[r2SCAN+rVV10//rev-vdW-DF2] elementary step CH3NHCH2* → CH3NHCH* + H* on the Ni-terminated (100) surface of δ-Ni2Si (axes b < a < c) (remark: the same calculation in rev-vdW-DF2 missed its lab check): activation barrier from the adsorbed reactant = 0.75 eV